Task: estimate the r²SCAN+rVV10 result for a Si3≡Si• dangling bond near the HfO2/Si(001) interface (0.6 Å into the Si from interface 1, the upper (001) face of Si against HfO2, total charge 0, reaction: Si-F + H2O → Si-OH + HF) (remark: one path at one site in one model; the bonds that change differ from those named; an end point may not be fully relaxed; not checked against measurements).
Answer: initial-state energy EIS referenced to the isolated neutral passivated dangling bond and H2O(g) -0.47 eV and ETS − [E(neutral passivated site) + E(H2O, gas)] 0.46 eV